Zr5Ti3O4 (Cm) by r²SCAN => volume per atom 15 A^3/atom